Calculated properties

1. tetragonal Sr2Ag4InBi3 (space group P-4m2): r²SCAN+rVV10 C_abs/V of a small sphere in water (400–700 nm) 17 μm²/μm³, C_abs/V of a small sphere in water (700–1350 nm) 8.6 μm²/μm³
2. monoclinic Bi5Fe2O12 (space group C2/m): r²SCAN+U B/G 2.80, longitudinal acoustic velocity 4.75 km s⁻¹, transverse wave speed cT 2.34 km s⁻¹, average speed of sound 2.62 km s⁻¹, θD 327 K, glass limit of κ_lat 0.92 W/mK
3. Zr6FeP2 (space group P-62m): r2SCAN C11 217 GPa, C12 94.9 GPa, C13 87.3 GPa, C33 164 GPa, C44 80.0 GPa
4. orthorhombic Sr2PdSn (space group Amm2): r2SCAN unscreened free-carrier plasma energy ħω_p 3.11 eV, minimum principal-axis bare plasma energy ħω_p,min 1.75 eV, lowest plasmon frequency 6.62 eV, localized surface plasmon resonance quality factor −ε1/ε2 at 633 nm 0.33, absorptance averaged over the solar spectrum in the opaque limit 51 %, VLT (10 nm film) 43 %
5. monoclinic ScVTe2O8 (space group P2_1/c): r²SCAN+rVV10 shifted to the HSE06 gap refractive index at 589 nm for light polarized along b 2.15, index of refraction at 589 nm for light polarized 41° from the c-axis 2.17, index of refraction at 589 nm along a principal axis tilted 19° from a 2.28
6. orthorhombic MnCo4Zn2 (space group Cmmm): r2SCAN mean atoms-in-molecules (AIM) charge on Mn 0.45 e, mean atoms-in-molecules (AIM) charge on Co -0.14 e, mean atoms-in-molecules (AIM) charge on Zn 0.06 e
7. monoclinic Sc4Zr2N3S3 (space group C2/c): r2SCAN resistivity × MFP, worst axis 123 ×10⁻¹⁶ Ω m²
8. triclinic RbLiSb2Cl8 (space group P-1): r²SCAN+rVV10 V/N 28.9 Å³ per atom
9. tetragonal AgHg2AlS4 (space group I-42m): r2SCAN ΔE(VB1–VB2) 0.09 eV
10. C3H7O5P (space group P21/c): r²SCAN+rVV10 NN H–O separation 1.01 Å, NN C–H separation 1.09 Å, NN C–O separation 1.23 Å, NN P–O separation 1.51 Å
11. trigonal KNaSnBr6 (space group P-31c): r²SCAN+rVV10 mean atoms-in-molecules (AIM) charge on K 0.86 e, mean atoms-in-molecules (AIM) charge on Na 0.87 e, mean atoms-in-molecules (AIM) charge on Sn 1.82 e, mean atoms-in-molecules (AIM) charge on Br -0.59 e
12. PdAg2Au6 (space group C2/m): r2SCAN DOS at the Fermi level 0.26 per eV per atom
13. Ag3AuTe2 (space group Ibam): r²SCAN+rVV10 C_abs/V of a small sphere in water (400–700 nm) 10 μm²/μm³, C_abs/V of a small sphere in water (700–1350 nm) 2.7 μm²/μm³
14. monoclinic Cu2Fe2Ge4O13 (space group P2_1/m): r²SCAN+U pressure coefficient of the band gap dE_g/dP 1.5 meV/GPa, theoretical bandgap volume deformation potential αV -0.13 eV, theoretical volume deformation potential of the minimum direct band gap -0.13 eV, log-log slope of magnetic moment versus volume 0.02, B 87.1 GPa
15. tetragonal Ba2MgGa3Al4 (space group P-4m2): r2SCAN unscreened plasma frequency 3.18 eV, Fermi velocity vF (rms) 6.42 ×10⁵ m/s, bulk resistivity × electron mean free path 34.0 ×10⁻¹⁶ Ω m², lowest Drude plasma frequency 1.43 eV, ħω_p (max) 3.76 eV, resistivity scaling figure of merit ρλ for the best axis 25.0 ×10⁻¹⁶ Ω m²
16. zinc-blende manganese(II) sulfide: r²SCAN shifted to the HSE06 gap refractive index in the long-wavelength limit 2.31, ε∞ 5.34, RI at 589 nm 2.43, constringence 14, direct-transition absorption onset at α = 1 × 10⁴ cm⁻¹ 3.68 eV, theoretical absorption onset relative to the band gap 0.32 eV; vs expt.: MnS (α, Fm-3m): refractive index = 2.646 (single crystal, at 1500 nm, from optical transmission), electronic permittivity = 6.2